DFT-r2SCAN run on rhombohedral ordered ZnS0.25Se0.25Te0.5 in R3m, aluminum replacing zinc (next to 3 S and 1 Te), 1 in 16 (remark: doubtful) finished: energy of substitution = 1.0 eV
DFT (LDA) run on Pb4Sn3S4Se3 in Cm, P substituting for Se (site 1 of 3), 1 in 9 (remark: doubtful: it includes the strain energy of another functional's geometry) finished: energy of substitution = 1.3 eV
DFT-r2SCAN run on orthorhombic Au4InSn2 in Pbam, magnesium replacing indium, 1 in 4 finished: energy of substitution = -0.4 eV
DFT-PBEsol run on tetragonal CuIn5S4Se4 in P-42m, antimony replacing selenium, 1 in 8 finished: energy of substitution = 1.6 eV
MS-PBEl run on tetragonal Sr3SiO5 (tristrontium silicate) in P4/ncc, rhenium replacing strontium (6-fold site), 1 in 12 (remark: doubtful: it includes the strain energy of another functional's geometry) finished: energy of substitution = 8.4 eV
DFT-r2SCAN run on tetragonal Pb7SnS8 in I4/mmm, indium replacing lead (site 1 of 2), 1 in 14 finished: energy of substitution = 0.5 eV
DFT-PBEsol run on orthorhombic Sc5Ga2Si in Fmmm, magnesium replacing scandium (11-fold site), 1 in 20 finished: energy of substitution = 0.6 eV
PET-OMAD-S (machine-learned potential) run on triclinic Y8ZnAl2 in P-1, strontium replacing yttrium (next to 2 Al, 10 Y and 1 Zn), 1 in 24 finished: energy of substitution = 0.6 eV
MACE-MPA-0 (machine-learned potential) run on Mn5Al8 in R3m, As substituting for Al (next to 9 Al and 3 Mn), 1 in 16 finished: energy of substitution = 0.5 eV
r²SCAN+D3(BJ)-ATM run on trigonal HfZr2S4Se2 in P3m1, vanadium replacing hafnium, 1 in 4 finished: energy of substitution = 2.8 eV
DFT-PBEsol run on orthorhombic CsKZnSn in Amm2, rubidium replacing potassium, 1 in 8 finished: energy of substitution = 0.0 eV
vdW-DF3-opt1 run on orthorhombic BaCd2 in Imma, strontium replacing barium, 1 in 8 (remark: doubtful: it includes the strain energy of another functional's geometry) finished: energy of substitution = 0.0 eV
DFT (LDA) run on VSbO5 in C2/c, Sn substituting for Sb, 1 in 4 (remark: doubtful: it includes the strain energy of another functional's geometry) finished: energy of substitution = 0.6 eV
r²SCAN+D3(BJ) run on YSc3In2N6 in C2, C substituting for N (site 1 of 3), 1 in 18 (remark: doubtful: it includes the strain energy of another functional's geometry) finished: energy of substitution = 3.8 eV
MACE-MPA-0 (machine-learned potential) run on tetragonal ordered Mg0.25Cd0.25Zn0.5S in I-42m, chlorine replacing sulfur, 1 in 20 finished: energy of substitution = -0.1 eV
DFT-r2SCAN run on Pd3Cu7 in P-1, Ni substituting for Pd (next to 12 Cu), 1 in 9 finished: energy of substitution = 0.7 eV
r²SCAN+SOC run on orthorhombic Y2CuO4 in Cmce, lutetium replacing yttrium, 1 in 8 (remark: doubtful: it includes the strain energy of another functional's geometry) finished: energy of substitution = 0.2 eV
DFT-PBEsol run on monoclinic ordered In0.25Al0.75P in Pm, boron replacing aluminum (site 2 of 3), 1 in 12 finished: energy of substitution = 1.4 eV
PET-OMAD-S (machine-learned potential) run on orthorhombic ZrTi2N4 in Cmcm, selenium replacing nitrogen (next to 2 Ti and 2 Zr), 1 in 24 finished: energy of substitution = 2.3 eV
DFT-HSE06 run on monoclinic Ca5In2 in C2/c, mercury replacing indium, 1 in 8 finished: energy of substitution = 0.3 eV
DFT-PBEsol run on Heusler ScPd2Sn in Fm-3m, titanium replacing scandium, 1 in 8 finished: energy of substitution = 1.0 eV
DFT-PBEsol run on HP-clinoenstatite magnesium metasilicate, arsenic replacing silicon, 1 in 8 finished: energy of substitution = 6.2 eV
PET-OMat-S (machine-learned potential) run on tetragonal YPt3As in I4mm, gold replacing platinum (8-fold site), 1 in 15 finished: energy of substitution = 0.9 eV
MS1 run on β-diniobium carbide, zirconium replacing niobium, 1 in 18 (remark: doubtful: it includes the strain energy of another functional's geometry) finished: energy of substitution = 0.1 eV